PET-MAD-S 1.6 (machine-learned potential) gives titanium on the hafnium site in tetragonal Hf$_{4}$AlP in I422, #97 (substituted fraction x = 1/16) a ΔE$_{sub}$ of 0.2 eV.
DFT-PBEsol predicts that Ge substituting for Sb in Sc3Hf2Sb3 in P63/mcm (1 in 12) has a ΔE$_{sub}$ of 0.1 eV.
SevenNet-0 (machine-learned potential) predicts that manganese on the iron site in tetragonal FePt$_{2}$Zn in P4/mmm, #123 (substituted fraction x = 1/8) has a ΔE$_{sub}$ of -0.7 eV.
PET-OMAD-S (machine-learned potential) gives Cd substituting for Zn in MgAuZn2 in I4/mmm (1 in 16) a ΔE$_{sub}$ of 0.2 eV.
HSE06+D3(BJ) gives tellurium on the astatine site (site 3 of 3) in monoclinic TaAt$_{4}$ in C2/m, #12 (substituted fraction x = 1/24) (remark: doubtful: it includes the strain energy of another functional's geometry) a ΔE$_{sub}$ of 1.4 eV.
DFT-r2SCAN predicts that rhodium on the strontium site in cubic strontium titanium oxide (substituted fraction x = 1/8) (remark: doubtful: the cell's symmetry or starting geometry may have kept it from a lower structure) has a ΔE$_{sub}$ of 9.1 eV.
DFT-HSE06 gives platinum on the silver site (next to 12 Ag) in cubic AuAg$_{7}$ in Fm-3m, #225 (substituted fraction x = 1/28) a ΔE$_{sub}$ of -0.1 eV.
PET-OMAD-S (machine-learned potential) gives aluminum on the cadmium site in rhombohedral CdHg$_{2}$Zn$_{2}$S$_{5}$ in R3m, #160 (substituted fraction x = 1/4) a ΔE$_{sub}$ of -1.1 eV.
DFT-r2SCAN gives indium on the cobalt site in tetragonal Co$_{2}$ZrSi$_{2}$ in I4/mmm, #139 (substituted fraction x = 1/10) a ΔE$_{sub}$ of 3.3 eV.
BLYP gives Cu substituting for Ti in baddeleyite-type TiO2 in P21/c (1 in 8) (remark: doubtful: it includes the strain energy of another functional's geometry) a ΔE$_{sub}$ of 9.8 eV.
DFT-PBEsol gives antimony on the silicon site in tetragonal Mg$_{2}$SnSiN$_{4}$ in I-4, #82 (1-in-4 doping, with -1.5% equibiaxial strain parallel to (001)) a ΔE$_{sub}$ of 5.3 eV.
DFT-HSE06 predicts that tellurium on the germanium site in alpha-germanium(II) selenide in Pnma, #62 (substituted fraction x = 1/16) (remark: doubtful: it includes the strain energy of another functional's geometry) has a ΔE$_{sub}$ of 1.4 eV.
optB88-vdW predicts that chlorine on the selenium site (site 2 of 4) in trigonal HfSnS$_{2}$Se$_{2}$ in P3m1, #156 (substituted fraction x = 1/16) (remark: doubtful: it includes the strain energy of another functional's geometry) has a ΔE$_{sub}$ of -1.0 eV.
r²SCAN+SOC predicts that hafnium on the zirconium site (11-fold site) in trigonal Zr$_{6}$Bi$_{2}$As in P31m, #157 (substituted fraction x = 1/18) (remark: doubtful: it includes the strain energy of another functional's geometry) has a ΔE$_{sub}$ of 0.5 eV.
DFT-PBEsol gives Ge substituting for Si in CdZn3Si2O8 in Imm2 (1 in 4) a ΔE$_{sub}$ of 2.7 eV.
PET-OMat-S (machine-learned potential) predicts that aluminum on the mercury site (next to 1 Cl and 1 P) in monoclinic Hg$_{2}$PCl$_{2}$ in C2/m, #12 (substituted fraction x = 1/12) has a ΔE$_{sub}$ of -2.8 eV.
DFT-r2SCAN predicts that arsenic on the selenium site in triclinic CaCu$_{2}$Sb$_{2}$O$_{4}$Se$_{2}$ in P-1, #2 (substituted fraction x = 1/8) (remark: doubtful: it includes the strain energy of another functional's geometry) has a ΔE$_{sub}$ of 1.0 eV.
DFT (LDA) predicts that tellurium on the selenium site (3-fold site) in monoclinic As$_{2}$SSe$_{2}$ in C2/m, #12 (substituted fraction x = 1/12) (remark: doubtful: it includes the strain energy of another functional's geometry) has a ΔE$_{sub}$ of 0.3 eV.
DFT-PBEsol gives Hg substituting for Al (next to 2 N) in Ga3Al2N2As3 in Cm (1 in 8) (remark: doubtful) a ΔE$_{sub}$ of 2.0 eV.
r²SCAN+D3(BJ)-ATM gives oxygen on the nitrogen site (site 1 of 4) in tetragonal Hf$_{4}$ZrCN$_{4}$ in I4mm, #107 (substituted fraction x = 1/20) (remark: doubtful: it includes the strain energy of another functional's geometry) a ΔE$_{sub}$ of -1.2 eV.
PET-OMat-S (machine-learned potential) gives Ni substituting for Ag (next to 6 Al and 3 Y) in YAgAl in P31m (1 in 9) a ΔE$_{sub}$ of -0.6 eV.
DFT-r2SCAN predicts that lead on the aluminum site in tetragonal La$_{3}$Al$_{2}$O$_{7}$ in I4/mmm, #139 (substituted fraction x = 1/8) has a ΔE$_{sub}$ of 7.5 eV.
DFT-PBEsol gives sulfur on the phosphorus site (7-fold site) in hexagonal Sc$_{2}$Ru$_{12}$P$_{7}$ in P-6, #174 (substituted fraction x = 1/14) a ΔE$_{sub}$ of 0.8 eV.
DFT-HSE06 predicts that manganese on the palladium site in tetragonal TaPd in P4/nmm, #129 (substituted fraction x = 1/16) (remark: doubtful: it includes the strain energy of another functional's geometry) has a ΔE$_{sub}$ of 3.4 eV.